According to DFT-PBEsol, MgSnAs2 [R3m] has a calculated band gap of 0.00 eV.
At the HSE06@PBE level, a (110) slab of GaSb (about 11 Å thick, with P for the outermost Sb) shows a calculated band gap of 0.64 eV.
According to vdW-DF-cx, the (0001) surface of Cu3Sn [P63/mmc] (4.2 Å film) has a work function of 4.50 eV.
According to DFT-r2SCAN, a substitutional Pb impurity at the Ag site in Mg2PdAg [P4/mmm] (1 in 8) has a substitution energy of 0.32 eV.
According to DFT-r2SCAN, PbSi3C3Sn [Pm] has a formation energy of 0.26 eV/atom.
According to DFT (LDA), a free-standing 2D crystal of WMoS4 [Pmma] (2 layers) has an electron affinity of 4.45 eV.
According to HSE06@PBE, Cd3Se2Te(110) surface [Cmc21] (8.7 Å film) has an ionization energy of 6.13 eV.
At the PBE+D3(BJ) level, InAlS3 [Cm] shows a volume of 20.6 Å³/atom.